DFT results

According to r2SCAN+rVV10, ordered TlI0.5Cl0.5 (space group R-3m) has a mass density of 6.49 g/cm3, a decomposition energy ΔEd (compound minus competing phases) of 32 meV atom⁻¹ and a cohesive energy Ec of 2.81 eV per atom.
According to r²SCAN, Rh2UO6 (space group P-31m) has a mass density of 8.55 g/cm3, a decomposition energy ΔEd (compound minus competing phases) of 51 meV atom⁻¹ and a cohesive energy Ec of 5.65 eV per atom.
According to r2SCAN+D4, ZrIrBi (space group F-43m) has a mass density of 12.32 g/cm3 and a decomposition energy ΔEd (compound minus competing phases) of -145 meV atom⁻¹.
At the r2SCAN+rVV10 level, Mg2PdIn2 (space group P4/mmm) shows a mass density of 6.34 g/cm3, a decomposition energy ΔEd (compound minus competing phases) of 34 meV atom⁻¹, a cohesive energy Ec of 3.03 eV per atom and an electronic DOS g(EF) of 0.29 per eV per atom.
At the r²SCAN level, BaZrTe3 (space group Pnma) shows a mass density of 5.78 g/cm3, a decomposition energy ΔEd (compound minus competing phases) of 46 meV atom⁻¹ and a cohesive energy Ec of 4.35 eV per atom.
According to r2SCAN+rVV10, Tl4BaV2O8 (space group I41/a) has a mass density of 7.18 g/cm3 and a cohesive energy Ec of 5.04 eV per atom.
According to r2SCAN+rVV10, SrHf2Se4 (space group P2/m) has a mass density of 7.04 g/cm3, a decomposition energy ΔEd (compound minus competing phases) of 76 meV atom⁻¹, a cohesive energy Ec of 5.39 eV per atom and an electronic DOS g(EF) of 0.38 per eV per atom.
According to r²SCAN, AuAlS2 (space group I-42d) has a mass density of 5.74 g/cm3, a decomposition energy ΔEd (compound minus competing phases) of 146 meV atom⁻¹ and a cohesive energy Ec of 3.94 eV per atom.
At the r2SCAN+rVV10 level, CsRhSeS (space group R3m) shows a mass density of 6.11 g/cm3, a decomposition energy ΔEd (compound minus competing phases) of 14 meV atom⁻¹ and a cohesive energy Ec of 3.97 eV per atom.
At the vdW-DF3-opt2 level, PbGe2S3 (space group Cmc21) shows a mass density of 5.44 g/cm3 and a decomposition energy ΔEd (compound minus competing phases) of 46 meV atom⁻¹.
According to r²SCAN, SrOs2O6 (space group C2/m) has a mass density of 7.64 g/cm3 and a cohesive energy Ec of 5.56 eV per atom.
According to r²SCAN, MoRh2Zn (space group P4/mmm) has a mass density of 10.94 g/cm3, a decomposition energy ΔEd (compound minus competing phases) of -8 meV atom⁻¹, a cohesive energy Ec of 4.84 eV per atom and an electronic DOS g(EF) of 0.55 per eV per atom.
At the r2SCAN+rVV10 level, ZrBrCl (space group R3m) shows a mass density of 4.95 g/cm3, a decomposition energy ΔEd (compound minus competing phases) of 3 meV atom⁻¹ and a cohesive energy Ec of 4.69 eV per atom.
According to r²SCAN, Zr6N (space group P-31m) has a mass density of 6.43 g/cm3, a decomposition energy ΔEd (compound minus competing phases) of 18 meV atom⁻¹, a cohesive energy Ec of 6.14 eV per atom and an electronic DOS g(EF) of 0.84 per eV per atom.
According to r²SCAN, KScP2O7 (space group R3) has a mass density of 2.72 g/cm3 and a cohesive energy Ec of 5.71 eV per atom.
According to r2SCAN+rVV10, Ba2Sr4N3H3 (space group C2/m) has a mass density of 4.48 g/cm3, a decomposition energy ΔEd (compound minus competing phases) of 15 meV atom⁻¹ and a cohesive energy Ec of 3.57 eV per atom.